Computed values

Q: What does r2SCAN on HSE06 geometries give for Hf on Al's site next to Mg on Al's site in theta-Al2O3 (space group C2/m) (charge +1, spin 1/2, on the Al site with 6 O at a mean 1.93 Å and the Al site with 6 O at a mean 1.93 Å, about C1 symmetry, nucleus: O with 3 Al at 1.76 to 1.89 Å, 2.93 Å from the atom with the most spin) (remark: HSE06, which gave the structure, may spread the hole too far)?
A: The ¹⁷O quadrupole coupling constant is 1.88 MHz and the net spin within the atom's Voronoi cell is 0.058 electrons.

Q: What does r2SCAN on HSE06 geometries give for the V_O–Al_Zr pair in ordered Hf0.5Zr0.5O2 (space group Pc, no. 7) (polar orthorhombic phase, Hf and Zr in alternate (001) planes, charge 0, spin 1/2, on the O site with 2 Hf and 2 Zr at a mean 2.19 Å, about C1 symmetry, nucleus: O with 2 Hf at 2.11 to 2.19 Å and 2 Zr at 2.19 to 2.36 Å, 4.11 Å from the atom with the most spin) (remark: the sign means little, as η is near 1)?
A: The ¹⁷O quadrupole coupling constant is 1.28 MHz.

Q: What does HSE06 give for the Sc_Hf–Mg_Hf pair in baddeleyite-type HfO2 (charge 0, spin 1/2, about C1 symmetry, nucleus: O with 1 O at 1.33 Å, 1 Mg at 2.28 Å and 1 Hf at 2.31 Å, 1.33 Å from the atom with the most spin) (remark: the sign means little, as η is near 1)?
A: The ¹⁷O quadrupole coupling constant is 15.3 MHz and the EFG asymmetry (Vxx − Vyy)/Vzz is 0.98.

Task: estimate the r2SCAN on HSE06 geometries result for the F_O–Al_Ti pair in anatase O2Ti (charge +1, spin 1/2, about C1 symmetry, nucleus: O with 1 Al at 1.84 Å and 2 Ti at 1.90 to 1.98 Å, 2.65 Å from the atom with the most spin) (remark: a lower, rearranged state exists).
Answer: ¹⁷O quadrupole coupling constant -0.99 MHz and net spin within the atom's Voronoi cell 0.054 electrons

Task: estimate the r2SCAN on HSE06 geometries result for Y on Ge's site in rutile GeO2 (space group P42/mnm) (charge +1, spin 1, about C2v symmetry, nucleus: O with 2 Ge at 1.82 Å and 1 Y at 2.11 Å, 2.88 Å from the atom with the most spin, mean of 2 alike) (remark: the sign means little, as η is near 1).
Answer: ¹⁷O quadrupole coupling constant -5.80 MHz

Q: What does r2SCAN on HSE06 geometries give for Tc on Ga's site in InGaZnO4 (space group P2/m) (Ga and Zn ordered in rows, charge 0, spin 2, about Cs symmetry, nucleus: O with 2 Zn at 1.94 to 1.95 Å, 1 Ga at 2.02 Å and 1 Tc at 2.20 Å, 2.2 Å from the atom with the most spin)?
A: The ¹⁷O quadrupole coupling constant is 0.52 MHz and the net spin within the atom's Voronoi cell is 0.161 electrons.

Q: What does r2SCAN on HSE06 geometries give for Ru on Zr's site in monoclinic ZrO2 (space group P21/c) (charge 0, spin 1, about C1 symmetry, nucleus: O with 3 Zr at 2.07 to 2.15 Å, 2.8 Å from the atom with the most spin)?
A: The ¹⁷O quadrupole coupling constant is 1.61 MHz and the net spin within the atom's Voronoi cell is 0.028 electrons.

Q: What does DD-PBE0 on HSE06 geometries give for F on O's site next to Y on Hf's site in HfSiO4 (space group I41/amd) (charge +1, spin 1/2, about Cs symmetry, nucleus: O with 1 Si at 1.60 Å and 2 Hf at 2.14 to 2.30 Å, 2.66 Å from the atom with the most spin, mean of 2 alike) (remark: the sign means little, as η is near 1)?
A: The ¹⁷O quadrupole coupling constant is -2.58 MHz.

Task: estimate the r2SCAN on HSE06 geometries result for a Tc_Ti center in antiferrodistortive O3SrTi (charge +1, spin 1, about C1 symmetry, nucleus: O with 1 Tc at 1.89 Å, 1 Ti at 2.09 Å and 2 Sr at 2.70 to 2.72 Å, 1.89 Å from the atom with the most spin, mean of 2 alike) (remark: some of the distortion may be the host's own).
Answer: ¹⁷O quadrupole coupling constant 2.37 MHz and net spin within the atom's Voronoi cell 0.071 electrons

Q: What does r2SCAN on HSE06 geometries give for Al on Y's site in cubic Y2O3 (space group Ia-3) (charge +1, spin 1/2, on the Y site with 6 O at a mean 2.28 Å, about C1 symmetry, nucleus: O with 1 Al at 1.88 Å and 3 Y at 2.40 to 2.54 Å, 2.96 Å from the atom with the most spin)?
A: The ¹⁷O quadrupole coupling constant is -2.33 MHz and the net spin within the atom's Voronoi cell is 0.044 electrons.

Q: What does r2SCAN on HSE06 geometries give for the P_Si–P_Si pair in zircon (O4SiZr) (charge +1, spin 1/2, about Cs symmetry, nucleus: O with 1 P at 1.55 Å and 2 Zr at 2.24 to 2.33 Å, 4.37 Å from the atom with the most spin, mean of 2 alike) (remark: this charge is never the stable one)?
A: The ¹⁷O quadrupole coupling constant is -5.34 MHz and the net spin within the atom's Voronoi cell is 0.002 electrons.

Task: estimate the r2SCAN on HSE06 geometries result for the Ga_Mg–Ga_Mg pair in MgO (space group Fm-3m, no. 225) (charge +1, spin 1/2, about C2v symmetry, nucleus: O with 1 Ga at 2.03 Å and 5 Mg at 2.12 to 2.20 Å, 3.67 Å from the atom with the most spin, mean of 2 alike) (remark: this charge is never the stable one).
Answer: ¹⁷O quadrupole coupling constant -2.51 MHz and net spin within the atom's Voronoi cell 0.003 electrons

Q: What does r2SCAN on HSE06 geometries give for the Ti_Ga–Li_Ga pair in monoclinic Ga2O3 (charge +2, spin 3/2, on the Ga site with 4 O at a mean 1.84 Å and the Ga site with 6 O at a mean 2.00 Å, about Cs symmetry, nucleus: O with 1 Li at 1.89 Å and 2 Ga at 1.89 to 2.01 Å, 2.99 Å from the atom with the most spin, mean of 2 alike) (remark: the ground state is unsure)?
A: The ¹⁷O quadrupole coupling constant is -10.6 MHz and the net spin within the atom's Voronoi cell is 0.744 electrons.

Task: estimate the r2SCAN on HSE06 geometries result for a Bi_Zn center in zincite (OZn) (charge +2, spin 1/2, about C3v symmetry, nucleus: O with 4 Zn at 1.92 to 1.98 Å, 3.15 Å from the atom with the most spin, mean of 6 alike).
Answer: ¹⁷O quadrupole coupling constant -0.38 MHz and net spin within the atom's Voronoi cell 0.007 electrons

Q: What does r2SCAN on HSE06 geometries give for the N_O–N_O pair in rutile O2Sn (space group P4_2/mnm, no. 136) (charge 0, spin 1, about C2h symmetry, nucleus: O with 3 Sn at 2.06 to 2.07 Å, 2.93 Å from the atom with the most spin, mean of 4 alike)?
A: The ¹⁷O quadrupole coupling constant is 6.20 MHz and the net spin within the atom's Voronoi cell is 0.015 electrons.

Task: estimate the r2SCAN on HSE06 geometries result for C on O's site next to interstitial Na in α-quartz SiO2 (space group P3221) (charge 0, spin 1/2, about C1 symmetry, nucleus: O with 2 Si at 1.61 to 1.62 Å, 2.79 Å from the atom with the most spin).
Answer: ¹⁷O quadrupole coupling constant -5.00 MHz and net spin within the atom's Voronoi cell 0.031 electrons

Task: estimate the r2SCAN on HSE06 geometries result for the V_N–O_N pair in BN (space group F-43m, no. 216) (charge +1, spin 1/2, about Cs symmetry, nucleus: O with 3 B at 1.54 to 1.55 Å, part of the defect, 2.27 Å from the atom with the most spin) (remark: this charge is never the stable one).
Answer: ¹⁷O quadrupole coupling constant 6.58 MHz and net spin within the atom's Voronoi cell 0.034 electrons